Simulation summary

Calculations on F<sub>i</sub> diffusion in TiSi<sub>2</sub> [#63] with r2SCAN+rVV10 on rescaled r2SCAN geometries (remark: not checked against measurements) yield a migration barrier for diffusion within the (010) plane (without zero-point energy) of 0.43 eV and a migration barrier for diffusion within the (010) plane (with zero-point energy from r2SCAN) of 0.41 eV.

Calculations on H<sub>i</sub> diffusion in ZrSi<sub>2</sub> [#63] with r2SCAN+rVV10 on rescaled r2SCAN geometries (remark: not checked against measurements) yield a migration barrier for diffusion within the (010) plane (without zero-point energy) of 0.34 eV and a migration barrier for diffusion within the (010) plane (with zero-point energy from r2SCAN) of 0.30 eV.